{"formula": "ordered Cd0.2Zn0.8S (11-20) surface", "sg": "No. 160", "case": "7.7 Å thin film", "xc": "PBEsol", "E_surf [J m-2]": 0.43}
{"formula": "PtNi5 (100) surface", "sg": "No. 12", "case": "6.1 Å thin film", "xc": "SevenNet-l3i5 (machine-learned potential)", "E_surf [J m-2]": 2.24}
{"formula": "In2CS (11-20) surface", "sg": "No. 160", "case": "7.7 Å thin film", "xc": "PBE", "E_surf [J m-2]": 0.73}
{"formula": "cubic Ti2C (001) surface", "case": "6.5 Å thin film", "xc": "PBE", "E_surf [J m-2]": 1.94}
{"formula": "InGaNAs (11-20) surface", "sg": "No. 160", "case": "7.4 Å thin film", "xc": "PET-MAD-S 1.6 (machine-learned potential)", "E_surf [J m-2]": 0.68}
{"formula": "tetragonal BaFe2As2 (101) surface", "case": "7.6 Å thin film", "xc": "CHGNet 0.3.0 (machine-learned potential)", "E_surf [J m-2]": 0.43}
{"formula": "Na3As-type Na3P (0001) surface", "case": "13.2 Å thin film", "xc": "PBEsol", "E_surf [J m-2]": 0.35}
{"formula": "B1 SrTe (001) surface", "case": "13.4 Å thin film", "xc": "MACE-MPA-0+D3(BJ) (machine-learned potential)", "E_surf [J m-2]": 0.48}
{"formula": "PtCoO2 delafossite (11-20) surface", "case": "4.2 Å thin film", "xc": "PBEsol", "E_surf [J m-2]": 1.91}
{"formula": "Mg2Zn3S3Se2 (11-20) surface", "sg": "No. 160", "case": "7.9 Å thin film", "xc": "PBEsol", "E_surf [J m-2]": 0.44}
{"formula": "Mg3P2 (111) surface", "sg": "No. 224", "case": "13.8 Å thin film", "xc": "PW91", "remark": "doubtful: it includes the strain energy of another functional's geometry", "E_surf [J m-2]": 0.39}
{"formula": "Ge3C (11-20) surface", "sg": "No. 156", "case": "5.4 Å thin film", "xc": "PBEsol", "E_surf [J m-2]": 0.70}